compound & symmetry & system & method & shortest S-C interatomic distance [Å] & shortest S-Ta interatomic distance [Å] & distance from S to the nearest ideal C lattice site (vacant) [Å] \\
\hline
TaC & Fm$\bar{3}$m & S$_{i}$ defect, most stable site, S takes a site of C and pushes that atom out, S next to 1 C and 6 Ta, host C displaced off the lattice sites & r²SCAN & 2.36 & 2.42 & 0.06 \\